{"formula": "monoclinic Bi1 Sb1 Te3", "sg": "Cm, #8", "xc": "PBE+D3(BJ)", "ΔEf [eV/atom]": -0.12}
{"formula": "Ni3Tl2S2", "sg": "R-3m", "case": "-1.5% biaxial strain in the (10-10) plane", "xc": "PET-OMAD-S (machine-learned potential)", "cell volume per atom [Å³/atom]": 16.3}
{"formula": "monoclinic Cd2 Se3 Sn4 Te3", "sg": "P2/m, #10", "case": "4 GPa", "xc": "DFT-HSE06", "calculated band-gap energy [eV]": 0.00}
{"formula": "monoclinic Ca1 Cl5 Ti1", "sg": "C2/c, #15", "xc": "PET-OMat-S (machine-learned potential)", "cell volume per atom [Å³/atom]": 27.4}
{"formula": "orthorhombic Al2 As2 Ga2 P1 Sb1", "sg": "Ama2, #40", "xc": "GFN1-xTB (tight binding)", "Hill-averaged shear modulus GH [GPa]": 25.75, "modulus of elasticity (Hill average) [GPa]": 68.14, "max. Γ phonon freq. (computed cell) [1/cm]": 374.6, "energy relative to the Fmm2 ordering [meV per atom]": 6.994, "VRH Poisson's ratio": 0.323, "Vickers hardness HV from an empirical formula [GPa]": 3.888}
{"formula": "HgZnTe2", "sg": "P-4m2", "case": "-2.25% uniaxial strain along [110]", "xc": "DFT-PBEsol", "remark": "without LO-TO splitting", "maximum zone-center phonon frequency (no LO-TO splitting) [1/cm]": 177}
{"formula": "trigonal Al1 As5 Ga5 P1", "sg": "P3m1, #156", "xc": "DFT-PBE", "ΔEf [eV/atom]": -0.36}
{"formula": "SiCO4", "sg": "C2221", "case": "at 15 GPa", "xc": "DFT-PBE", "lattice parameter along the a axis [Å]": 5.995, "unit cell dimension b [Å]": 6.015, "unit-cell parameter c [Å]": 5.860, "density ρ [g/cm^3]": 3.272, "mean NN distance [Å]": 1.422, "shortest C–neighbor distance in the first coordination shell [Å]": 1.378}
{"formula": "tetragonal O5 Ta1 V1", "sg": "I4mm, #107", "case": "12 GPa", "xc": "DFT-PBE", "ΔV/V [%]": -7.967}
{"formula": "YAlN2", "sg": "R-3m", "xc": "DFT-r2SCAN", "calculated band-gap energy [eV]": 1.09}
{"formula": "monoclinic Pd1 Si4 Ti2 W1", "sg": "Pm, #6", "xc": "MACE-MPA-0 (machine-learned potential)", "remark": "doubtful: it relaxed to a cell whose proportions differ from the given one's by over 8%", "cell volume per atom [Å³/atom]": 14.5}
{"formula": "monoclinic Cd1 O6 Si2 Zn1", "sg": "Cm, #8", "xc": "HSE06@PBE", "calculated band-gap energy [eV]": 3.14}